Computed values

Task: estimate the LDA result for a (111) superlattice of perovskite SrTiO3 and CaTiO3 (1 and 3 cation planes in turn, stress-free) (remark: not checked against measurements).
Answer: ΔEf w.r.t. 0.25 SrTiO3 + 0.75 CaTiO3 (both perovskite) 48.9 meV per formula unit